## N_O in a-Ga2O3, O site, first coordination shell in the undefected structure: 3 Ga at 1.79, 1.86, 1.98 Å
HSE06 (relaxed in HSE06) results
remark: a learned potential made the glass; not checked against measurements, and a related check on crystals missed; one site in one model
V_O filling energy per ½N2 (charge 0 vacant, -1 occupied, ε_F at the CBM, negative if energy is released): -0.21 eV
V_O filling energy per ½N2 (charge +2 vacant, -1 occupied, ε_F at the CBM, negative if energy is released): -3.02 eV

## gaseous ZrCp(NMe2)2, name: (cyclopentadienyl)bis(dimethylamido)zirconium
ωB97M-V//ωB97X-D3(BJ) results
remark: not checked against measurements
IE_v: 5.40 eV
first adiabatic ionization energy: 5.26 eV

## β-Si3N4(0001) with 6.0 F and 6.0 NH per nm², recoil ejection of SiF from the surface, SiF recoiling as a unit along the outward normal, bound to the surface by 3 Si–N bonds, its Si initially 1.28 Å below the uppermost atom, 1.50 nm² supercell at 0 K
r²SCAN+rVV10 on r²SCAN geometries results
remark: not checked against measurements
frozen-fragment dissociation energy for loss of neutral SiF: 13.46 eV

## CH2CNH on the Si-terminated (111) surface of NiSi2
RPBE//rev-vdW-DF2 results
remark: the same calculation in rev-vdW-DF2 missed its lab check on binding energies
harmonic ΔG_ads at 200 °C, 10 Pa: 0.31 eV
harmonic ΔG_ads at 300 °C, 10 Pa: 0.60 eV
harmonic ΔG_ads at 400 °C, 10 Pa: 0.89 eV

## amorphous In-Zn oxide (In:Zn = 5:1), metal with a share of the trapped electrons at interstitial H (charge -1; with two electrons trapped on metals)
HSE06 ΔSCF on r²SCAN geometries results
remark: not checked against measurements; a learned potential made the glass; most sites may ionize in a larger cell; most sites include a lasting rearrangement of the glass; most sites are probably less stable than at charge +1
In 3d XPS BE shift variability between sites where the probed atom is In (1 SD, n = 13): 0.23 eV

## ZnInGaO4 (R3m), As on Zn's site, ordered model, charge +1, no free-carrier scattering, 1e20 defects/cm³
PBEsol (partly with r²SCAN force constants) + T-matrix and Boltzmann transport results
remark: the same calculation in r2SCAN missed its lab check on dopants that give free carriers; the real, disordered material conducts heat much less well; rough, as it relaxed to another structure than r2SCAN's; that move may be an artifact of one k-point
average phonon-defect scattering rate at 0.5 THz due to the mass difference only: 0.00012 ns⁻¹
average phonon-defect scattering rate at 1 THz due to the mass difference only: 0.0021 ns⁻¹
average phonon-defect scattering rate at 1.5 THz due to the mass difference only: 0.012 ns⁻¹
average phonon-defect scattering rate at 2 THz due to the mass difference only: 0.063 ns⁻¹
average phonon-defect scattering rate at 3 THz due to the mass difference only: 1.2 ns⁻¹
average phonon-defect scattering rate at 4 THz due to the mass difference only: 3.6 ns⁻¹

## amorphous Ga-Zn oxide (Ga:Zn = 1:1), O atom (bonded to 1 Ga and 2 Zn; 3.17 Å from the defect) at an O vacancy (charge 0; the missing O was bonded to 1 Ga and 2 Zn; nearest metals Ga at 1.4 Å, Zn at 1.6 Å, Zn at 2.2 Å, Ga at 3.1 Å and Ga at 3.5 Å)
r2SCAN results
remark: such values missed their lab check; a learned potential made the glass
C_Q(¹⁷O): 4.34 MHz
asymmetry parameter of the nuclear quadrupole interaction: 0.88

## the reaction 2 CoCp2(g) + 5 Al(CH3)3(g) + 35/2 H2(g) → Co2Al5(s) + 10 C2H4(g) + 15 CH4(g)
r²SCAN+rVV10//rev-vdW-DF2 results
remark: this method missed its lab check, putting depositions too far uphill
electronic contribution to the reaction energy: -15.24 eV
reaction free energy at 200 °C with each gas at 1 bar: -12.63 eV
reaction free energy at 300 °C with each gas at 1 bar: -12.65 eV
reaction free energy at 400 °C with each gas at 1 bar: -12.58 eV